HSE06 predicts that AgCl<sub>6</sub>CrRb<sub>2</sub> (R-3, No. 148) has a calculated largest spacing between adjacent energy levels near the Fermi level of 2.842 eV, a calculated HOMO-LUMO energy gap ΔE<sub>HL</sub> of 2.842 eV and a maximum spin magnetic moment on a single atom of 2.897 μ_B.
LDA gives AlHfInTi (I4/mmm, No. 139) (remark: doubtful: it includes the strain energy of another functional's geometry) a ΔH<sub>f</sub> of -0.33 eV atom⁻¹.
optB88-vdW predicts that a (1 0 0) slab of AuGaMg<sub>2</sub>Sr (I4mm, No. 107) (8.9 Å film) has an average DOS within approximately ±0.2 eV of the Fermi level of 0.676 states/eV per atom.
HSE06 gives a (1 0 0) slab of As<sub>2</sub>In<sub>5</sub>PSb<sub>2</sub> (Imm2, No. 44) (6.6 Å film) an electron affinity of 4.29 eV.
PBEsol gives a neutral Ga vacancy in MgGaSnN3 (Cc) (36-atom cell) a M<sub>tot</sub> per cell of 3 μ_B and a maximum spin magnetic moment on a single atom of 0.624 μ_B.
HISS gives a (11-20) slab of Cd<sub>2</sub>Hg<sub>2</sub>SSe<sub>3</sub> (P3m1, No. 156) (6.4 Å film) a calculated energy band gap of 2.61 eV.
HSE06 gives a (0 0 1) slab of Au<sub>2</sub>BaSe<sub>4</sub>Si (I222, No. 23) (8.2 Å film) a calculated energy band gap of 2.55 eV.
LDA gives Ca<sub>3</sub>Si<sub>2</sub>SnSr<sub>3</sub> (P-62c, No. 190) (remark: doubtful: the k-points may have missed a band edge, or a crossing of bands) a calculated energy band gap of 0.17 eV.
PBEsol gives In substituting for Al in Ga3AlSb4 (Pm) (1 in 4) a substitution energy of 0.17 eV.
SevenNet-l3i5 (machine-learned potential) gives Ni replacing Ir (NiIr) (site 3 of 3) in Ir<sub>3</sub>Ru (C2/m, No. 12) (1 in 24) a substitution energy of 0.41 eV.
PET-OMat-S (machine-learned potential) predicts that Bi<sub>2</sub>CoHf<sub>4</sub> (I4/mcm, No. 140) has a ΔH<sub>f</sub> of -0.28 eV atom⁻¹.
SCAN predicts that Be2AlGaSi2N6 (P1) (remark: doubtful: it includes the strain energy of another functional's geometry) has a ΔH<sub>f</sub> of -1.24 eV atom⁻¹.